Calculated properties

formula & symmetry & case & experimental value & theory & remark & result \\
\hline
WC-type TaC & P-6m2 & (11-20)-oriented surface, 7.6 Å film & TaC (Fm-3m): work function = 3.7 eV (vacuum work function) & r²SCAN+SOC & - & work function 4.0 eV \\
trigonal InGa3TeSe3 & P3m1 & Cd substitutional on In, 1 in 4 & - & PBE+D3(BJ) & - & lattice constant a 3.858 Å; lattice constant c 16.54 Å; mean distance from the doped site to its 4 nearest neighbours 2.753 Å; change in volume per atom -1.157 % \\
monoclinic Mg-Al compound MgAl & P2/m & (001)-oriented surface, 15.1 Å film & bulk MgAl (phase not stated): band gap = 0 eV (metallic, no gap) & DFT-PBEsol & - & theoretical band gap 0.0 eV \\
ScGe2SbSe5 & - & two-dimensional structure & - & WC & doubtful & ionization energy 4.8 eV \\
monoclinic scandium yttrium nitride (Sc4YN5) & C2/m & neutral vacant Y site, 50-atom cell & - & DFT-PBE & - & theoretical widest gap near the Fermi level 0.456 eV; theoretical gap between filled and empty levels 0.000 eV \\
Ga2NP & P3m1 & (11-20) surface, 7.1 Å film & - & DFT-PBE & - & electron affinity 4.3 eV \\
orthorhombic platinum nickel silicide (PtNiSi2) & Pmn2_1 & (100)-oriented surface, 3.5 Å film & - & DFT-PBEsol & - & mean distance to the nearest neighbour 2.241 Å; distance between the film's outermost nuclei 1.804 Å; shortest distance between two atoms 2.197 Å \\
orthorhombic La-Sn compound LaSn4 & Cmcm & - & - & DFT-PBEsol & - & density of states within about 0.4 eV of the Fermi level 0.533 states/eV per atom \\